Calculated properties

Within DFT (LDA), hexagonal Mo5WH6 in P-62m is found to have a computed band gap of 0.00 eV.